{"compound": "rutile modification of TiO₂", "system": "(100) film strained 25% of the way to the lattice of RhO2, space group Pnn2, the ideal rutile cell's axes, single domain at 0 K and fixed strain", "method": "PBEsol", "remark": "the same calculation in r2SCAN+rVV10 missed its lab check; functionals disagree on whether it's polar; the cell is polar, so this may be a frozen ferroelectric's response; undoped rutile TiO2 comes out much too soft", "out-of-plane dielectric constant between fields of ±1 MV/cm": 309, "P_ind normal to the film (E = 1 MV/cm) [μC cm⁻²]": 27.24, "volumetric energy storage density (ESD) at 1 MV/cm applied across the film thickness [J/cm³]": 10.42}
{"compound": "La/Al co-doped SrTiO₃ perovskite (1 La replacing Sr and 1 Al replacing Ti per 4 f.u.)", "system": "lowest arrangement found, (001) film clamped to the lattice of SrRuO3, space group P1, pseudocubic axes a ≤ b, single domain at 0 K and fixed strain", "method": "PBEsol", "remark": "the same calculation in r2SCAN+rVV10 missed its lab check; for one orientation of the dopants; the cell is polar, so this may be a frozen ferroelectric's response; omits the quantum motion that keeps real SrTiO3 non-polar", "out-of-plane dielectric constant between fields of ±1 MV/cm": 63.1, "out-of-plane ΔP at 1 MV/cm (stiffer polarity) [μC cm⁻²]": 5.41, "stored energy density at an out-of-plane field of 1 MV/cm in the stiffer direction [J/cm³]": 2.68}
{"compound": "rutile-type TiO₂ with 1 P on the Ti sublattice and 1 N on the O sublattice per 8-formula-unit cell", "system": "lowest-energy configuration found, relaxed to zero stress, space group P1, ideal rutile axes with a ≤ b, single domain at 0 K and constant strain", "method": "r²SCAN+rVV10 with PBEsol's Born charges and ε∞", "remark": "this method missed its lab check; the cell is polar, so this may be a frozen ferroelectric's response; undoped rutile TiO2 comes out much too soft", "effective k value along b over ±1 MV/cm": 79.3, "P_ind along b (E = 1 MV/cm, stiffer sense) [μC cm⁻²]": 6.51, "W_st (1 MV/cm, E ∥ b, stiffer sense) [J/cm³]": 3.19, "electric-field-induced polarisation under 1 MV/cm in the more polarisable sense of the b axis [μC cm⁻²]": 7.36, "energy-storage density W at E = 1 MV/cm (E ∥ b, softer polarity) [J/cm³]": 3.74}
{"compound": "perovskite SrTiO₃:Sc,Ta (1 Sc_Ti + 1 Ta_Ti per 4 f.u.)", "system": "0 K clamped monodomain response, lowest-energy atomic arrangement found, zero-stress geometry in P1, axes a_pc ≤ b_pc ≤ c_pc", "method": "r²SCAN+rVV10 with PBEsol's Born charges and ε∞", "remark": "this method missed its lab check; functionals disagree on how polar it is; seems to include a switch that may be irreversible; the cell is polar, so this may be a frozen ferroelectric's response; its symmetry isn't settled; omits the quantum motion that keeps real SrTiO3 non-polar", "dielectric constant along a between fields of ±1 MV/cm": 161, "field-induced polarization along a at 1 MV/cm (stiffer sense) [μC cm⁻²]": 5.67, "energy-storage density W at E = 1 MV/cm (E ∥ a, stiffer sense) [J/cm³]": 2.57, "field-induced polarization along a at 1 MV/cm (softer sense) [μC cm⁻²]": 22.71, "energy-storage density W at E = 1 MV/cm (E ∥ a, softer sense) [J/cm³]": 2.76}
{"compound": "rutile-type TiO₂ with 1 Dy on the Ti sublattice and 1 F on the O sublattice per 8-formula-unit cell", "system": "energetically preferred among the configurations studied, no residual stress, space group No. 8 (Cm), a ≤ b (ideal rutile host axes), monodomain at 0 K with strain held fixed", "method": "PBEsol", "remark": "the same calculation in r2SCAN+rVV10 missed its lab check; undoped rutile TiO2 comes out much too soft", "effective k value along b over ±1 MV/cm": 60.5, "P_ind along b (E = 1 MV/cm, stiffer sense) [μC cm⁻²]": 5.24, "W_st (1 MV/cm, E ∥ b, stiffer sense) [J/cm³]": 2.58, "electric-field-induced polarisation under 1 MV/cm in the more polarisable sense of the b axis [μC cm⁻²]": 5.30, "energy-storage density W at E = 1 MV/cm (E ∥ b, softer polarity) [J/cm³]": 2.63}
{"compound": "perovskite-type SrTiO₃/SrZrO₃ superlattice with (111) interfaces", "system": "2 and 2 cation planes in turn, stress-free, space group Pc, pseudocubic axes a ≤ b ≤ c, single domain at 0 K and fixed strain", "method": "PBEsol", "remark": "the same calculation in r2SCAN+rVV10 missed its lab check; omits the quantum motion that keeps real SrTiO3 non-polar", "relative permittivity perpendicular to the layers, evaluated between ±1 MV/cm": 89.9, "polarization induced by 1 MV/cm (normal to the layers, in the stiffer sense) [μC/cm²]": 7.81, "energy density stored at 1 MV/cm (normal to the layers, in the stiffer sense) [J/cm³]": 3.84, "polarization induced by 1 MV/cm (normal to the layers, in the softer sense) [μC/cm²]": 7.94, "energy density stored at 1 MV/cm (normal to the layers, in the softer sense) [J/cm³]": 3.93}
{"compound": "anatase TiO2 with 1 Sn for Ti in 8 formula units", "system": "(001) film at 0% biaxial strain, space group P-42m, the ideal anatase cell's axes a ≤ b, single domain at 0 K and fixed strain", "method": "LDA", "remark": "the same calculation in r2SCAN+rVV10 missed its lab check", "out-of-plane dielectric constant between fields of ±1 MV/cm": 22.9, "P_ind normal to the film (E = 1 MV/cm) [μC cm⁻²]": 1.94, "volumetric energy storage density (ESD) at 1 MV/cm applied across the film thickness [J/cm³]": 0.96}
{"compound": "anatase-phase TiO₂ with 1 Ti replaced by In and 1 O replaced by Cl in a cell of 8 formula units", "system": "lowest-energy configuration found, relaxed at zero stress, space group Cm, ideal anatase axes a ≤ b, single domain, clamped, 0 K", "method": "PBEsol", "remark": "the same calculation in r2SCAN+rVV10 missed its lab check; functionals give different forms of the anatase cell; functionals disagree on how polar it is; its symmetry isn't settled", "dielectric constant along a between fields of ±1 MV/cm": 33.7, "induced polarization along the a axis at E = 1 MV/cm [μC cm⁻²]": 2.90, "volumetric energy density on charging to 1 MV cm⁻¹ along a [J/cm³]": 1.42}
{"compound": "rutile TiO₂ with 1 Ti replaced by La and 1 by Ta in a supercell of 8 formula units", "system": "lowest-energy configuration found, relaxed to zero stress, space group P1, ideal rutile axes with a ≤ b, single domain at 0 K and constant strain", "method": "r²SCAN+rVV10 with PBEsol's Born charges and ε∞", "remark": "this method missed its lab check; the rutile cell is partly reconstructed; the cell is polar, so this may be a frozen ferroelectric's response; undoped rutile TiO2 comes out much too soft", "effective dielectric constant along the c axis over a ±1 MV/cm field range": 50.5, "electric polarisation induced by a 1 MV/cm field in the less polarisable sense of the c axis [μC cm⁻²]": 4.19, "energy-storage density W at E = 1 MV/cm (E ∥ c, stiffer polarity) [J/cm³]": 2.06, "ΔP_c at 1 MV/cm (E ∥ c, softer sense) [μC cm⁻²]": 4.57, "ESD at 1 MV/cm (along c, softer polarity) [J/cm³]": 2.33}
{"compound": "perovskite SrTiO3 with 1 La for Sr and 1 Al for Ti in 4 formula units", "system": "lowest arrangement found, (001) film at -1% biaxial strain, space group P2, pseudocubic axes a ≤ b, single domain at 0 K and fixed strain", "method": "PBEsol", "remark": "the same calculation in r2SCAN+rVV10 missed its lab check; for one orientation of the dopants; omits the quantum motion that keeps real SrTiO3 non-polar", "out-of-plane dielectric constant between fields of ±1 MV/cm": 71.4, "out-of-plane ΔP at 1 MV/cm (stiffer polarity) [μC cm⁻²]": 6.18, "stored energy density at an out-of-plane field of 1 MV/cm in the stiffer direction [J/cm³]": 3.02}
{"compound": "rock-salt SrO", "system": "stress-free, space group Fm-3m, pseudocubic axes a ≤ b ≤ c, single domain at 0 K and fixed strain", "method": "r²SCAN+rVV10 with PBEsol's Born charges and ε∞", "remark": "not checked against measurements", "effective dielectric constant along the c axis over a ±1 MV/cm field range": 16.9, "induced dipole moment per unit volume along c in a 1 MV/cm field [μC cm⁻²]": 1.41, "dielectric energy density at an applied field of 1 MV/cm in the c direction [J/cm³]": 0.70}
{"compound": "Cd-substituted perovskite SrTiO₃ (1 Cd on Sr sites per 4 formula units)", "system": "stress-free, space group P1, pseudocubic axes a ≤ b ≤ c, single domain at 0 K and fixed strain", "method": "PBEsol", "remark": "the same calculation in r2SCAN+rVV10 missed its lab check; functionals disagree on how polar it is; the cell is polar, so this may be a frozen ferroelectric's response; omits the quantum motion that keeps real SrTiO3 non-polar", "dielectric constant along a between fields of ±1 MV/cm": 225, "field-induced polarization along a at 1 MV/cm (stiffer sense) [μC cm⁻²]": 18.22, "energy-storage density W at E = 1 MV/cm (E ∥ a, stiffer sense) [J/cm³]": 5.50, "field-induced polarization along a at 1 MV/cm (softer sense) [μC cm⁻²]": 21.51, "energy-storage density W at E = 1 MV/cm (E ∥ a, softer sense) [J/cm³]": 5.61}